Calculations on CuPt-ordered GaInP2 (11-20) [R3m, no. 160] (8.0 Å slab) with PET-MAD-S 1.6 (machine-learned potential) yield a surface energy of 0.72 J/m2.
Measurements on SiO2 (amorphous) find a mean surface energy of 0.26 J/m² (296 K, total surface energy (enthalpy), heat of solution). Calculations on the (010) surface of SiO2 [Pna21] (14.2 Å film) with MACE-MPA-0 (machine-learned potential) yield a surface energy of 1.87 J/m2.
Calculations on the (11-20) surface of MgZn4S5 [R3m] (7.8 Å film) with DFT (PBE) yield a surface energy of 0.41 J/m2.
Calculations on orthorhombic Ni2GeSi (010) [Pmc2_1, no. 26] (5.7 Å slab) with DFT (PBE) yield a surface energy of 1.88 J/m2.
Calculations on the (010) surface of AgBiS [Pnma] (8.8 Å film) with PET-MAD-S 1.6 (machine-learned potential) yield a surface energy of 0.38 J/m2.
Calculations on orthorhombic MoTa2CN2 (010) [Amm2, no. 38] (18.2 Å slab) with r2SCAN meta-GGA yield a surface energy of 3.52 J/m2.
With r2SCAN meta-GGA, we obtain for tetragonal MoGeSi (110) [I4mm, no. 107] (9.2 Å slab) a surface energy of 2.05 J/m2.
With DFT (PBEsol), we obtain for trigonal TaSiC2 (11-20) [P3m1, no. 156] (8.0 Å slab) a surface energy of 2.08 J/m2.
With DFT (PBE), we obtain for orthorhombic TiGeSi (110) [F222, no. 22] (6.4 Å slab) a surface energy of 1.50 J/m2.
Calculations on the (100) surface of MnP-type WP [Pnma] (11.5 Å film) with PBE+rVV10L (remark: doubtful: it includes the strain energy of another functional's geometry) yield a surface energy of 2.58 J/m2.
With WC, we obtain for the (11-20) surface plane of trigonal WMoC (tungsten molybdenum carbide) [P3m1, no. 156] (4.6 Å slab) (remark: doubtful: it includes the strain energy of another functional's geometry) a surface energy of 3.57 J/m2.
Calculations on the (101) surface of Zr4AuP [P4/mcc] (8.3 Å film) with DFT (PBE) (remark: doubtful: it includes the strain energy of another functional's geometry) yield a surface energy of 1.67 J/m2.
With MACE-MPA-0 (machine-learned potential), we obtain for trigonal SnGe2SeTe2 (11-20) [P3m1, no. 156] (8.3 Å slab) a surface energy of 0.22 J/m2.
With r2SCAN meta-GGA, we obtain for the (10-10) surface plane of trigonal CoNi2Al3 intermetallic [P-3m1, no. 164] (10.5 Å slab) (remark: doubtful: it includes the strain energy of another functional's geometry) a surface energy of 2.25 J/m2.
Calculations on tetragonal YOCl (100) (9.8 Å slab) with revPBE (remark: doubtful: it includes the strain energy of another functional's geometry) yield a surface energy of 0.57 J/m2.
With PET-OMat-S (machine-learned potential), we obtain for the (11-20) surface plane of rhombohedral TaNb3C4 (tantalum niobium carbide) [R-3m, no. 166] (6.3 Å slab) a surface energy of 2.82 J/m2.